First-principles data

When tetragonal Hf2RuTa (P4/mmm) is calculated with HSE06, the D(E) averaged from about 0.2 eV below to about 0.2 eV above EF is 0.701 states/eV per atom and the avg. Fermi velocity vF is 5.176 10⁵ m/s.

When SnHgBe2Te4 (P3m1) is calculated with LDA, the D(E) averaged from about 0.2 eV below to about 0.2 eV above EF is 0.284 states/eV per atom.